Computed values

Calculations on a shorted capacitor of wurtzite Al0.67Sc0.33N (0001) between Ti-ended TiN(111) electrodes (8 cation planes thick, ordered alloy with zigzag chains of the rarer cation, rock-salt TiN strained to fit the film, abrupt single-domain model, with Nb in place of the metal of the electrode's first plane at its top interface) with LDA on r2SCAN+rVV10 geometries (remark: not checked against measurements; the electrode is strained by up to 5.6%) yield a difference between the polarities in the two interfaces' mean electron barrier (polarized up minus down) of -0.05 eV and an energy difference between the polarities (polarized up minus down) of -0.27 J/m².